Computed values

Calculations on the (11-20) surface of CrZrCN [No. 160] (7.9 Å thick film) with PET-OMat-S (machine-learned potential) (remark: not the ground state) yield a surface energy of 2.23 J/m2.
Calculations on LaAlO3 [No. 74] with HSE06 hybrid DFT yield a theoretical electronic band gap of 5.22 eV. Experimentally, LaAlO3 (perovskite, R-3c) has a band gap of 5.6 eV.
Calculations on the (001) surface of Na5BrI4 [I4/mmm] (15.8 Å film) with DFT-LDA yield an ionization potential (IP) of 6.36 eV.
With HISS, we obtain for a neutral Ga vacancy in MgV2Ga4 [I4/mmm] (28-atom cell) a density of states N(E) averaged over approximately E_F ± 0.4 eV of 0.324 states/eV per atom.
Calculations on a neutral Mg vacancy (site 1 of 2) in Mg3Pd12Ag [P4/mmm] (32-atom cell) with OFR2 yield a density of states N(E) averaged over approximately E_F ± 0.4 eV of 0.915 states/eV per atom.
With r2SCAN meta-GGA, we obtain for the (10-10) surface of Zr3Pt2AuAl3 [No. 189] (17.7 Å thick film) a surface energy of 2.08 J/m2.
Calculations on the (010) surface of CaAgGe2 [No. 11] (4.2 Å thick film) with r2SCAN meta-GGA yield a density of states N(E) averaged over approximately E_F ± 0.2 eV of 0.694 states/eV per atom.
Calculations on the (110) surface of CsAuC2 [No. 123] (16.7 Å thick film) with DFT (PBEsol) yield a theoretical E_g^dir of 1.587 eV.